Calculated properties

With r2SCAN+U, we obtain for CsNO26Sb2W6 (R3) a V/N of 15 Å³ per atom.

With r2SCAN+rVV10, we obtain for Li4Ti4Ni5Ge5 (I-4) a V/N of 13 Å³ per atom.

With r2SCAN meta-GGA, we obtain for Ge4Mo3N9 (R3m) a V/N of 11 Å³ per atom.

Calculations on Mg4O10Ti3 (P-1) with r2SCAN meta-GGA yield a V/N of 10 Å³ per atom.

With r2SCANh, we obtain for AlAsGe2 (Pmn2_1) a V/N of 23 Å³ per atom.

Calculations on RuPt (P-6m2) with DFT (PBEsol) yield a V/N of 14 Å³ per atom.

Calculations on La3YCr4O16 (P1) with r2SCAN+U yield a V/N of 15 Å³ per atom.

With r2SCAN meta-GGA, we obtain for HfH3 (Pm-3n) a V/N of 7 Å³ per atom.

Calculations on BS3Y4 (I4/mmm) with DFT (PBEsol) yield a V/N of 20 Å³ per atom.

With r2SCANh, we obtain for HgS2Zn (I-42d) a V/N of 22 Å³ per atom.

Calculations on Sb3Te5Y4 (P-42m) with r2SCAN+rVV10 yield a V/N of 28 Å³ per atom.

With r2SCAN meta-GGA, we obtain for As2BeGe (I-42d) a V/N of 20 Å³ per atom.

Calculations on Nb3OZr3 (Fd-3m) with r2SCAN meta-GGA yield a V/N of 18 Å³ per atom.

Calculations on Ge4STe3 (R3m) with r2SCAN+rVV10 yield a V/N of 25 Å³ per atom.

Calculations on Ir8Mn (I4/mmm) with r2SCAN meta-GGA yield a V/N of 14 Å³ per atom.

Calculations on ZrAuAl (F-43m) with r2SCAN meta-GGA yield a V/N of 21 Å³ per atom.